First-principles data

Crystal  Symmetry  Case  Theory  Remark  Result  lab value
ordered Sr0.5Ca0.5N6  #22  -  rev-vdW-DF2  -  atomic volume 14.2 Å3/atom  -
Ni2Sc2Si  #71  ε_biax = -2.25% in the (001) plane  PBEsol  -  softest optical mode frequency at q = 0 (negative if unstable) 159.9 cm-1  -
Hf2TiN  Immm  -  PBEsol+DMFT  -  largest long-lived d-shell local moment in the paramagnetic state 0.115 μ_B; maximum short-time (τ = 0) d-shell moment 1.548 μ_B; ratio of the quasiparticle effective mass to the band mass 1.098  -
AuPdTi2  #225  -  HSE06  without LO-TO splitting  highest phonon wavenumber at q = 0 (without LO–TO splitting) 207 cm-1  -
Fe2MnRu  #139  -  r2SCAN  -  elastic tensor component C13 254.1 GPa; elastic tensor component C33 437.6 GPa; elastic tensor component C44 228.7 GPa; Poisson's ratio (Voigt–Reuss–Hill average) 0.290; polycrystalline P-wave velocity 7.196 km s⁻¹; polycrystalline transverse sound velocity 3.916 km s⁻¹  -
F6PbPd  #166  -  PBEsol  -  E_f -1.73 eV per atom  -
NbS2Se2W  #187  -  optB88-vdW  -  softest optical mode frequency at q = 0 (negative if unstable) 29.89 cm-1  -
CdMgSSe  #156  -  PBEsol  -  softest optical mode frequency at q = 0 (negative if unstable) 47.73 cm-1; average κL at 300 K 9.039 W m-1 K-1; phonon thermal conductivity κph in the plane normal to c at 300 K 9.249 W m-1 K-1; lattice thermal conductivity parallel to c (300 K) 8.618 W m-1 K-1; average κL at 300 K (isotopically pure) 9.299 W m-1 K-1  -
BaLaAuO4  I4mm  -  r2SCAN  -  atomic volume 16.1 Å3/atom  -
Au3CsP2Rb2  #166  -  SCAN  -  E_f -0.66 eV per atom  -
Ag2GeS2Te2Zn  #42  -  r2SCAN+SOC  -  theoretical band-gap energy 0.00 eV  -
Al2Pd  #225  ε_biax = +1.2% in the (001) plane  optPBE-vdW  -  softest optical mode frequency at q = 0 (negative if unstable) 222.3 cm-1  -
FeIr4  #87  -  r2SCAN  not the ground state  magnetization M 0.73 μ_B/atom  -
Mg2N4SiSn  #121  at 5 gigapascals  HSE06  -  theoretical Eg^dir 3.415 eV  -
ordered Hf0.75Ti0.25Se2  #1  -  r2SCAN  -  mass density 7.382 g/cm^3; mean NN distance 2.625 angstrom; length of lattice vector a 6.349 angstrom; length of lattice vector b 6.598 angstrom; length of lattice vector c 6.606 angstrom; mean bond length at the Hf site for 7-fold coordination 2.725 angstrom  -
IrGe  P4/nmm  -  BLYP  without LO-TO splitting  highest phonon wavenumber at q = 0 (without LO–TO splitting) 183 cm-1  -
AsNa3Sb2Sr3  #189  -  r2SCAN  -  electron band mass 0.17 m0  -
MgSiO3  Ibam  -  DD-r2SCANH  -  theoretical band-gap energy 8.84 eV  MgSiO3 (enstatite, Pbca): band gap 8.8 eV (300 K, normal-incidence specular reflectance)
Co2MnPb3  #65  -  r2SCAN  -  atomic volume 20.9 Å3/atom  -
Mg2PdY3  #123  -  HSE06  -  E_f -0.44 eV per atom  -
Cs2Pd2RbS4Tl  #8  under +2.25% shear between [001] and [010]  DD-RSH-CAM  -  theoretical band-gap energy 2.71 eV  -
CsLiSnS2  C2/m  -  PET-OMAD-S (machine-learned potential)  -  E_f -1.00 eV per atom  -
ordered Mg0.5Cd0.5Cu  #225  -  PET-OMAD-S (machine-learned potential)  -  softest optical mode frequency at q = 0 (negative if unstable) 105.2 cm-1  -
CrB-type GeY  -  -  HSEsol  -  atomic volume 22.0 Å3/atom  -
CoPt8  #139  at 15 gigapascals  PBEsol  doubtful: two programs disagree under PBEsol  density of electronic states g(E) within roughly 0.2 eV on either side of the Fermi level 1.295 states/eV per atom; maximum spin magnetic moment on a single atom 2.043 μ_B  -
HfRuAl2  F-43m  -  PBEsol  -  atomic volume 15.4 Å3/atom  -
GeO8SrTa2  #12  -  r2SCAN  doubtful: two programs disagree under PBEsol  hole effective mass mh* harmonically averaged over directions 1.726 m0  -
VZr2  #191  -  r2SCAN  -  theoretical band-gap energy 0.00 eV  -
Mg3PdSi2Y3  #189  -  PET-OMat-S (machine-learned potential)  -  elastic tensor component C44 60.08 GPa; Poisson's ratio (Voigt–Reuss–Hill average) 0.227; polycrystalline P-wave velocity 5.651 km s⁻¹; polycrystalline transverse sound velocity 3.358 km s⁻¹; Debye temperature (elastic) 398.1 K  -
Ga3Al2P3As2  Imm2  on the lattice of In3Al2P3As2  MACE-MPA-0 (machine-learned potential)  -  softest optical mode frequency at q = 0 (negative if unstable) 64.14 cm-1  -
KO2Rb5Te  #123  -  SevenNet-l3i5 (machine-learned potential)  -  elastic tensor component C44 4.68 GPa; Poisson's ratio (Voigt–Reuss–Hill average) 0.313; polycrystalline P-wave velocity 2.764 km s⁻¹; polycrystalline transverse sound velocity 1.442 km s⁻¹; Debye temperature (elastic) 141.1 K  -
BrFILa  #160  -  BEEF-vdW  -  softest optical mode frequency at q = 0 (negative if unstable) 68.55 cm-1  -